[r²SCAN] Ta3Ru4Cu (Pmmm), neutral Ta vacancy (14-fold site), 32-atom cell: average outward breathing displacement of the defect's nearest neighbours = -0.021 angstrom, largest displacement of a host atom = 0.131 angstrom
[HSE06] Nb2ZrMgO8 (No. 3), neutral oxygen monovacancy (V_O) (site 3 of 4), 48-atom cell: theoretical largest E_g near the Fermi energy = 3.226 eV, theoretical energy gap between occupied and unoccupied states = 1.358 eV, maximum site-projected spin moment = 0.495 μB
[HSE06] Pb2HfRuO6 (I4/m), (100) surface, 11.3 Å film (remark: doubtful: the cell may not be fully relaxed): electron affinity = 4.15 eV
[HSE06] In2Te (C2/m), (100) surface, 12.5 Å film: theoretical electronic band gap = 0.00 eV
[PBEsol] BiTi4N2S (No. 187): electronic DOS in a window of about ±0.4 eV centered on the Fermi energy = 0.532 states/eV per atom
[r2SCAN+D3(BJ)-ATM] Zr2Hf2N3 (No. 2), carbon-for-nitrogen substitution (C_N) (next to 2 Hf and 4 Zr), 1 in 12: energy of substitution = 1.61 eV
[r²SCAN] BiAu2Mg (No. 123), (110) facet, 9.7 Å film: WF = 4.07 eV
[PBEsol] Co2MnMo (No. 123), neutral hydrogen interstitial (H_i), 32-atom cell (remark: doubtful): net magnetic moment of the simulation cell (spin only) = 8.05 μB